At the HSE06 on r2SCAN geometries level, a Ga atom (neighbours O at 1.82, 1.83 and 1.83 Å; nearest metal Zn at 2.77 Å; 1.51 Å from the defect) with the most spin in its sphere at an O vacancy (charge +1; the missing O was bonded to 1 Ga and 2 Zn; nearest metals Ga at 1.5 Å, Zn at 1.8 Å, Zn at 2.1 Å, Zn at 3.4 Å and Ga at 3.6 Å) in amorphous InGaZnO4 of low density (5.24 g/cm³) (remark: a learned potential made the glass; this form is never the stable one in HSE06) shows a net s spin on the atom (in its PAW sphere) of 0.055 electrons, a net p spin on the atom (in its PAW sphere) of 0.081 electrons and a net d spin on the atom (in its PAW sphere) of 0.016 electrons.